DFT results

r2SCAN+rVV10 gives monoclinic C15H18O5S2 [Cc, No. 9] a conduction-band density-of-states effective mass of 7.8 mₑ, an effective conduction band density of states (300 K) of 5.5e+20 cm⁻³, an energy distance from the lowest conduction band to the next of 0.00 eV, a m_h* of 21 mₑ, a m_dh* of 14 mₑ and a valence-band effective DOS at 300 K of 1.2e+21 cm⁻³. HSE06 predicts that CuV2(PO4)3 [C2] has a computed energy gap of 0.46 eV.